First-principles data

GB diffusion of O in fcc Rh, Σ9 (221)[11̄0] symmetric tilt boundary by DFT (r2SCAN) (remark: this method missed its lab check) → segregation energy from its most stable site in bulk Rh (negative if bound) -0.98 eV